Simulation summary

* Pb4SSe3 in R-3m, [11-20] axis strained uniaxially by +2%: SevenNet-0 (machine-learned potential) average volume per atom 29 A^3/atom
* AgIn in Pm, (001)-plane biaxial strain: +1.6%: SevenNet-l3i5 (machine-learned potential) average volume per atom 22 A^3/atom
* NaLiS2 in P3m1: PBEsol average volume per atom 19 A^3/atom
* Cr2MoO9 in P4/mmm: MACE-MPA-0 (machine-learned potential) average volume per atom 14 A^3/atom
* Cu3Au-type PtCu3: vdW-DF2 average volume per atom 14 A^3/atom
* wurtzite MgSe in P63mc: PET-MAD-S 1.6 (machine-learned potential) average volume per atom 26 A^3/atom
* HfTiI8 in P2, [100] axis strained uniaxially by +0.5%: PBE+D3(BJ) average volume per atom 38 A^3/atom
* CaLa2S4 in I-42d: r2SCAN average volume per atom 24 A^3/atom
* MoGeSi in P4/mmm, (001)-plane biaxial strain: -0.75%: PBEsol average volume per atom 14 A^3/atom
* Cd2SSe in P3m1: PET-OMAD-S (machine-learned potential) average volume per atom 26 A^3/atom
* In2Au2O3Se3 in C2: PBEsol average volume per atom 18 A^3/atom
* Ti7V in P-6m2: PBEsol average volume per atom 16 A^3/atom
* SrCd2As2 in P-3m1: MACE-MPA-0 (machine-learned potential) average volume per atom 26 A^3/atom
* Li2TiTa in Pmm2: PBEsol average volume per atom 17 A^3/atom
* GaAlSb2 in Cm: MACE-MPA-0 (machine-learned potential) average volume per atom 30 A^3/atom
* TaNbP2 in Imm2: MACE-MPA-0 (machine-learned potential) average volume per atom 15 A^3/atom
* monoclinic CoSb2 in P21/c, (001)-plane biaxial strain: +2%: PBEsol average volume per atom 20 A^3/atom
* Sn3GeSi2N8 in Pm: SevenNet-l3i5+D3(BJ) (machine-learned potential) average volume per atom 14 A^3/atom
* YSc2InN4 in P4mm, at 5 GPa: revPBE average volume per atom 13 A^3/atom
* Fe3CoPd4Ni4 in Pmm2: r2SCAN average volume per atom 13 A^3/atom
* LiAuSn2 in P-3m1, -1.5% uniaxial strain along [0001]: CHGNet 0.3.0 (machine-learned potential) average volume per atom 24 A^3/atom
* TiMoCoNi in F-43m: RPBE average volume per atom 13 A^3/atom
* Cd3Hg3S4Se2 in Cm, [100] axis strained uniaxially by -0.8%: SevenNet-0 (machine-learned potential) average volume per atom 28 A^3/atom
* TaWMo2P4 in Amm2: r2SCAN average volume per atom 15 A^3/atom